First-principles data

tetragonal Zr$_{2}$Cu, Zn-for-Cu substitution, 1 out of 9 by PBEsol -> electronic density of states near the Fermi level (within about 0.4 eV) 0.730 states/eV per atom
Pd2GeSi [Pmn21] by SCAN -> electronic density of states near the Fermi level (within about 0.4 eV) 0.261 states/eV per atom
ordered ZrS$_{1.5}$Te$_{0.5}$ [P3m1], Sb-for-S substitution (site 1 of 3), at a (0001) biaxial strain of +3% (ordered structure's axes), site fraction 1/12 by LDA (remark: doubtful: the average over energy may be far from the value at the Fermi level itself, and can even change the other way) -> electronic density of states near the Fermi level (within about 0.4 eV) 0.461 states/eV per atom
Mn$_{2}$P$_{2}$As$_{3}$BrCl$_{2}$ [Cm] by r2SCAN+rVV10 -> electronic density of states near the Fermi level (within about 0.4 eV) 0.149 states/eV per atom, spin polarization near the Fermi level 33.28 %, maximum site-projected spin moment 4.223 μB
NbW3S8 [P-6m2], Se substituting for S (site 3 of 4), 1 in 24 by GFN1-xTB (tight binding) -> electronic density of states near the Fermi level (within about 0.4 eV) 0.257 states/eV per atom
ordered MoTaS$_{3.5}$Se$_{0.5}$ [P3m1], neutral Mo vacancy (site 2 of 2), 36 atoms/cell by rev-vdW-DF2 -> electronic density of states near the Fermi level (within about 0.4 eV) 0.399 states/eV per atom
Al$_{2}$InN$_{2}$P [P3m1], neutral N vacancy (next to 3 Al and 1 In), 24 atoms/cell by r2SCAN -> electronic density of states near the Fermi level (within about 0.4 eV) 0.144 states/eV per atom
C15 NbCo2 [Fd-3m] by optB86b-vdW -> electronic density of states near the Fermi level (within about 0.4 eV) 1.600 states/eV per atom, spin polarization near the Fermi level -0.45 %, maximum site-projected spin moment 0.021 μB
TaMoS2Se2 [P-6m2], under -3% of biaxial strain in the (0001) plane (on the ordered crystal's own axes) by PBE+D3(BJ) (remark: doubtful) -> electronic density of states near the Fermi level (within about 0.4 eV) 0.436 states/eV per atom
B20 NiSi [P213], neutral Ni vacancy, 32-atom cell by RPBE -> electronic density of states near the Fermi level (within about 0.4 eV) 0.398 states/eV per atom
Al$_{4}$Cu$_{2}$CoIr [Cmm2] by LDA -> electronic density of states near the Fermi level (within about 0.4 eV) 0.110 states/eV per atom
TaNbC2 [R-3m], Sc substituting for Ta, 1 in 8 by PBEsol -> electronic density of states near the Fermi level (within about 0.4 eV) 0.327 states/eV per atom
δ-MoN [P63mc] by PBEsol -> electronic density of states near the Fermi level (within about 0.4 eV) 0.400 states/eV per atom
delafossite CoPdO$_{2}$, neutral Co vacancy, 28 atoms/cell by PBE -> electronic density of states near the Fermi level (within about 0.4 eV) 0.535 states/eV per atom, spin polarization near the Fermi level -15.93 %, net spin magnetic moment per cell 2.232 μB, maximum site-projected spin moment 0.205 μB
Au$_{3}$Pt$_{5}$ [I4/mmm] by RPBE -> electronic density of states near the Fermi level (within about 0.4 eV) 0.911 states/eV per atom
NbSSe [P$\bar{6}$m2], Mo-for-Nb substitution (next to 6 S), 1 out of 8 by GFN1-xTB (tight binding) -> electronic density of states near the Fermi level (within about 0.4 eV) 0.924 states/eV per atom